First-principles data

Calculations on a (310)-oriented surface of MnFe8 [I4/mmm, #139] with r2SCAN yield a surface formation energy of 2.42 J m⁻².

Calculations on Cs2NaMoBr6 [Fm-3m] with r²SCAN+U+rVV10 with independent particles and r²SCAN+U+rVV10's gap, at long wavelengths yield a zero-frequency birefringence at the independent-particle level of 0.001 and an index of refraction n(λ → ∞) at the independent-particle level of 1.90.

Calculations on MgNi4O8 [R-3m, #166] (temperature: 300) with Boltzmann equation in PET-OMat, on a structure that the potential relaxed and DFT didn't yield a mean relative phonon linewidth at 300 K (BTE, machine-learning potential) of 0.82 %, an off-diagonal fraction κOD/κL at 300 K (phonon Boltzmann transport, MLFF) of 2.03 %, a τ_4ph⁻¹/τ_tot⁻¹ for heat-carrying phonons at T = 300 K (machine-learned potential, Boltzmann equation) of 2.3 % and a phonon mean free path at 50% cumulative lattice thermal conductivity at 300 K (BTE, machine-learning potential) of 43.1 nm.

With HSE06, we obtain for KGd2CuS4 [Cmcm, #63] a theoretical smallest direct gap of 2.05 eV.